MoSiC2 (P3m1), +0.8% biaxial strain in the (0001) plane by GGA-PBE => (0001) out-of-plane strain -0.433 %
ordered MoS0.75Se1.25 (P3m1), +0.8% (0001) biaxial strain by PBE+D3(BJ) => (0001) out-of-plane strain -0.308 %
ordered W0.5Mo0.5Se0.25Te1.75 (P3m1), -1% (0001) biaxial strain by rev-vdW-DF2 => (0001) out-of-plane strain 0.527 %
Zr4CdAlC2 (P-6m2), -0.75% biaxial strain in the (0001) plane by GGA-PBE => (0001) out-of-plane strain 0.408 %
Hf2NbMoN4 (P-6m2), +0.5% biaxial strain in the (0001) plane by GGA-PBEsol => (0001) out-of-plane strain -0.315 %
Cd3S2Se (P3m1), -0.75% (0001) biaxial strain by GGA-PBE => (0001) out-of-plane strain 0.633 %
GeBi2Sb2Te7 (P3m1), +1% biaxial strain in the (0001) plane by rev-vdW-DF2 => (0001) out-of-plane strain -1.119 %
10H-zinc sulphide, -0.8% (0001) biaxial strain by r²SCAN => (0001) out-of-plane strain 0.505 %